Calculated properties

GGA-PBE predicts that BaBeS₄ (space group P2₁/c, No. 14) has an average distance from the Ba site to its 6 nearest neighbors of 3.124 Å. GGA-PBE gives Rb₂SrBaBr₆ (space group P2₁/c, No. 14) an average distance from the Ba site to its 6 nearest neighbors of 3.218 Å.